We ran r2SCAN on Sc2MnGeC [P4/mmm] and found that its log moment slope with log volume is 0.64 and its hydrostatic bulk modulus is 109 GPa. We ran r2SCAN+U+rVV10 on Cs3VBr7 [P4/mbm] and found that its mean Bader basin volume (Cs) is 39.4 Å³, its mean Bader basin volume (V) is 9.2 Å³ and its mean Bader basin volume (Br) is 38.8 Å³. We ran r2SCAN+U on K3V3O8 [P-3m1] and found that its net moment is 0.00 μB per atom. We ran r2SCAN shifted to the HSE06 gap on RbLi2H3 [I4/mmm] and found that its refractive index at 589 nm (across c) is 1.80 and its refractive index at 589 nm (along c) is 1.77.